HSE run on zinc-blende silicon carbide, aluminum-boron pair (AlSi–BC), lowest-energy structure taken separately for each charge (remark: not checked against measurements) finished: hydrostatic strain-induced shift in formation energy for charge state q = 0 at ΔV/V = -1.5% = 181 meV, hydrostatic strain-induced shift in formation energy for charge state q = 0 at ΔV/V = +1.5% = -181 meV, E_f(ε) − E_f(0) for charge state q = 0, biaxial strain ε = -2% in the (001) plane, most favorable orientation = 238 meV, E_f(ε) − E_f(0) for charge state q = 0, biaxial strain ε = +2% in the (001) plane, most favorable orientation = -372 meV, strain-induced shift in formation energy for the lowest-energy defect orientation, uniaxial stress along [110], -1% strain, q = 0 = 20 meV, strain-induced shift in formation energy for the lowest-energy defect orientation, uniaxial stress along [110], +1% strain, q = 0 = -130 meV
HSE run on zircon-type hafnium orthosilicate, silicon-hydrogen pair (Si_Hf–Hᵢ), lowest-energy structure taken separately for each charge (remark: the supercell may bias an open shell's anisotropy; not checked against measurements) finished: ΔE^f (q = +2, EF = Ev, hydrostatic, ΔV/V0 = -1.5%) = -88 meV, ΔE^f (q = +2, EF = Ev, hydrostatic, ΔV/V0 = +1.5%) = 62 meV, change in defect formation energy at -2% biaxial strain in the (001) plane for charge state +2, with the Fermi level at the VBM = -571 meV, change in defect formation energy at +2% biaxial strain in the (001) plane for charge state +2, with the Fermi level at the VBM = 399 meV, formation enthalpy change of the defect in charge state +2 with uniaxial loading along [100] to -1% strain, preferred orientation, Fermi energy at the valence-band edge = -205 meV, formation enthalpy change of the defect in charge state +2 with uniaxial loading along [100] to +1% strain, preferred orientation, Fermi energy at the valence-band edge = 21 meV
HSE run on monoclinic zirconium dioxide, fluorine-germanium pair (FO–GeZr), lowest-energy structure taken separately for each charge (remark: not checked against measurements) finished: ΔE^f (q = +1, EF = Ev, hydrostatic, ΔV/V0 = -1.5%) = -24 meV, ΔE^f (q = +1, EF = Ev, hydrostatic, ΔV/V0 = +1.5%) = 0 meV, change in defect formation energy at -2% biaxial strain in the (001) plane for charge state +1, with the Fermi level at the VBM = -424 meV, change in defect formation energy at +2% biaxial strain in the (001) plane for charge state +1, with the Fermi level at the VBM = 180 meV, change in defect formation energy at -1% strain under uniaxial stress along [100], charge state +1, Fermi level at the VBM = -47 meV, change in defect formation energy at +1% strain under uniaxial stress along [100], charge state +1, Fermi level at the VBM = 45 meV